{"compound": "Mo (110) (Im-3m)/SrSnO3 (010) (Pnma), coincidence cell 3", "method": "r²SCAN+rVV10", "shortest distance across [Å]": 1.98, "interface dipole [eV]": 0.904}
{"compound": "TaN (10-10) (P-62m)/BN (111)B (F-43m), coincidence cell 3", "method": "r²SCAN+rVV10", "shortest distance across [Å]": 1.37}
{"compound": "Cmcm YGe3(010) on Fm-3m NaCl(100), fit 2", "method": "r²SCAN+rVV10", "shortest distance across [Å]": 2.98, "interface dipole [eV]": 1.43}
{"compound": "MoC (11-20) (P-6m2)/GaN (11-20) (P6_3mc)", "method": "r²SCAN+rVV10", "shortest distance across [Å]": 1.51, "interface dipole [eV]": 0.593}
{"compound": "SrRuO3 (100) (Pnma)/Mg2GeO4 (110) (Fd-3m)", "method": "r²SCAN+rVV10", "shortest distance across [Å]": 1.79, "interface dipole [eV]": -0.774}
{"compound": "Ti3AlC2 (0001) (P6_3/mmc)/Li3Sb (110) (Fm-3m), coincidence cell 2", "method": "r²SCAN+rVV10", "shortest distance across [Å]": 2.83, "interface dipole [eV]": 1.45}
{"compound": "CaAg (010) (Cmcm)/K3Sb (0001) (P6_3/mmc), coincidence cell 4", "method": "r²SCAN+rVV10", "shortest distance across [Å]": 3.26, "interface dipole [eV]": 1.50}
{"compound": "NbP (101) (I4_1md)/GaSb (110) (F-43m)", "method": "r²SCAN+rVV10", "shortest distance across [Å]": 2.39, "interface dipole [eV]": 0.374}
{"compound": "I4/mmm K2MgH4(001) on Fd-3m C(100)", "method": "r²SCAN+rVV10", "shortest distance across [Å]": 1.11}
{"compound": "Co (10-11) (P6_3/mmc)/ZnF2 (100) (P4_2/mnm)", "method": "r²SCAN+rVV10", "shortest distance across [Å]": 1.96, "interface dipole [eV]": -1.43}
{"compound": "Au (110) (Fm-3m)/ZrO2 (110) (Fm-3m)", "method": "r²SCAN+rVV10", "shortest distance across [Å]": 2.29, "interface dipole [eV]": 1.35}
{"compound": "ScAl3 (100) (Pm-3m)/ZnF2 (110) (P4_2/mnm)", "method": "r²SCAN+rVV10", "shortest distance across [Å]": 1.87, "interface dipole [eV]": -1.62}